DFT results

Sb4Se3 (space group R-3m) by r²SCAN+rVV10 => theoretical E_gap (HOMO-LUMO) 0.044 eV
SrY4Se5 (space group C2/m, no. 12) by r²SCAN+SOC (remark: doubtful: it includes the strain energy of another functional's geometry) => E_f -2.08 eV per atom